DFT results

HSE06 hybrid DFT gives the (110) face of CrGdO4 (space group No. 141) (7.6 Å film) a computed band gap of 0.00 eV.
r2SCAN meta-GGA gives the (110) face of AlCr (space group No. 74) (3.7 Å film) a computed band gap of 0.00 eV.
HSE06 hybrid DFT gives SnZr4PN2 (space group No. 187) a computed band gap of 0.00 eV.
HSE06 hybrid DFT gives the (010) face of Cd3PbS4 (space group No. 8) (8.4 Å film) a computed band gap of 2.36 eV.
EV93 gives ErTlSe2 (space group R-3m) a computed band gap of 0.00 eV.
HSE06 hybrid DFT predicts that a film, in (110) orientation, of SnCaO3 (about 12 Å thick (on the ordered crystal's own axes), with Pb for the outermost Ca) has a computed band gap of 3.34 eV.
HSE06 hybrid DFT predicts that the (010) face of CuSr2Ge2 (space group No. 12) (8.7 Å film) has a computed band gap of 0.00 eV.
r2SCAN meta-GGA gives the (11-20) surface of YTlSeTe (space group P-6m2) (8.4 Å film) a computed band gap of 1.89 eV.
r2SCAN meta-GGA predicts that the (100) face of Pb5S3SeTe (space group No. 44) (4.3 Å film) has a computed band gap of 1.21 eV.
HSE06 hybrid DFT predicts that the (010) surface of La5Ag4 (space group C2/m) (8.0 Å film) has a computed band gap of 0.00 eV.
HSE06 hybrid DFT predicts that the (010) face of PtZrGe (space group No. 62) (5.9 Å film) has a computed band gap of 0.00 eV.
optB88-vdW gives IrRuZrSc (space group No. 216) a computed band gap of 0.00 eV.
vdW-DF2 predicts that Tl4SSe (space group No. 12) has a computed band gap of 0.00 eV.
GLLB-SC predicts that the (11-20) face of GaBN2 (space group No. 156) (5.7 Å film) has a computed band gap of 3.89 eV.
rev-vdW-DF2 predicts that Ca2ZnNBi (space group No. 11) has a computed band gap of 0.00 eV.
vdW-DF2 predicts that ZnPtSr2 (space group No. 11) has a computed band gap of 0.00 eV.